Calculated properties

- CuAg2Ni3O6 (C2/m): DFT-LDA (remark: doubtful: it includes the strain energy of another functional's geometry) excess enthalpy over a mechanical mixture of C2/m CuNiO2 and C2/m AgNiO2 42.38 meV/atom